crystal, space group, system, method, remark, binding energy Eb (energy released on pairing) for (Ca_Al–v_Al)^{4-} formed from Ca_Al^{-} + v_Al^{3-} [eV]
α-Al2O3, R-3c, Ca on Al's site next to a vacancy of Al, PBE0, Ca_Al–v_Al(-4) may not be converged; Ca_Al–v_Al can rearrange into a lower defect; v_Al can rearrange into a lower defect, -0.79